DFT results

1. radium yttrium silver selenide RaYAgSe3 (Cmcm): r²SCAN+rVV10 ΔE_hull 0.0 meV per atom, cohesive energy per atom 4.67 eV per atom, mass per unit volume 6.62 g/cc, E_form (SOC) -1.783 eV per atom
2. Ge1 Ni1 O6 Y2 (P21/c): r²SCAN+U hole effective mass at 4 degrees from the direction perpendicular to the ab plane 1.7 m_0, hole effective mass along the b axis 4.7 m_0, m_h at 4° to [100] 5.5 m_0
3. calcium metaniobate (Pbam): DFT-r2SCAN ΔE_f -3.07 eV per atom; vs experimental value: CaNb2O6 (Pbcn): formation enthalpy -2675.2 kJ/mol, or -3.0807 eV/atom (298 K)
4. ZrNbAs (Pnma): DFT-r2SCAN elastic stiffness C44 107 GPa, elastic stiffness C55 78.6 GPa, elastic stiffness C66 126 GPa